Calculated properties

| Compound | Space group | System | Functional | Remark | Result |
|---|---|---|---|---|---|
| Si7C4Ge3 | Cm | +3% uniaxial strain along [001] | vdW-DF-cx | - | DOS within ~0.4 eV of EF 0.141 states/eV per atom |
| TaW3GeSi7 | Cm, no. 8 | +4.5% [010] uniaxial strain | GGA-PBE | doubtful: the average over energy may be far from the value at the Fermi level itself, and can even change the other way | DOS within ~0.4 eV of EF 0.214 states/eV per atom |
| Ti2W2AlC3 | P3m1, no. 156 | -1% [0001] uniaxial strain | GGA-PBE | - | DOS within ~0.4 eV of EF 0.295 states/eV per atom; E_strain 1.210 meV atom⁻¹; uniaxial stress (+ tensile, − compressive) -3.084 GPa |
| Bi2Se | P-3m1, no. 164 | - | r²SCAN | doubtful | DOS within ~0.4 eV of EF 0.447 states/eV per atom |
| hexagonal copper monosulfide | - | +3.6% strain along the [0001] axis, no transverse cell relaxation | r²SCAN+D3(BJ) | - | DOS within ~0.4 eV of EF 0.287 states/eV per atom; E_strain 10.96 meV atom⁻¹; uniaxial stress (+ tensile, − compressive) 5.926 GPa |
| Sn4GePb7 | Cm, no. 8 | - | WC | - | DOS within ~0.4 eV of EF 0.253 states/eV per atom |
| RuCuAl4 | P4/nmm, no. 129 | ε_biax = -1% in the (001) plane | GGA-PBE | - | DOS within ~0.4 eV of EF 0.426 states/eV per atom; E_strain 1.766 meV atom⁻¹; average in-plane stress (σxx + σyy)/2 (tensile > 0) -1.417 GPa |
| W2SeTe3 | Pm | - | rev-vdW-DF2 | - | DOS within ~0.4 eV of EF 0.268 states/eV per atom |
| ZrCo6Ge3Si3 | P-6m2, no. 187 | +0.8% [1-100] uniaxial strain | GGA-PBEsol | - | DOS within ~0.4 eV of EF 0.692 states/eV per atom; E_strain 0.676 meV atom⁻¹; uniaxial stress (+ tensile, − compressive) 2.385 GPa |
| Ti3VO8 | C2/m, no. 12 | - | WC | doubtful | DOS within ~0.4 eV of EF 0.277 states/eV per atom; degree of spin polarisation around EF 89.06 % |
| Ti6AlN7 | C2/m, no. 12 | - | GGA-PBE | - | DOS within ~0.4 eV of EF 0.358 states/eV per atom; GH 184.1 GPa; Hill Young's modulus EH 450.4 GPa; Poisson's ratio from the Hill-averaged bulk and shear moduli 0.223; polycrystalline longitudinal elastic wave velocity vl 9.990 km s⁻¹; polycrystalline transverse sound velocity 5.965 km s⁻¹ |
| TaNb3C4 | Pmm2, no. 25 | ε_biax = +2.4% in the (100) plane | GGA-PBEsol | - | DOS within ~0.4 eV of EF 0.233 states/eV per atom; E_strain 26.87 meV atom⁻¹; average in-plane stress (σxx + σyy)/2 (tensile > 0) 15.19 GPa |